Calculated properties

Q: What does r2SCAN meta-GGA give for neutral interstitial W (Wᵢ) in ditungsten carbide [Pbcn, no. 60] (in the tungsten-rich limit, using a cell of 24 atoms) (remark: doubtful: it includes the strain energy of another functional's geometry)?
A: The E_form is 8.31 eV.

Task: estimate the r2SCAN meta-GGA result for a neutral Si vacancy (VSi) (next to 2 Mo, 5 Si and 3 W) in WMo₂Si₆ [C222, no. 21] (pure-element reservoirs, 36-atom supercell).
Answer: E_form 1.31 eV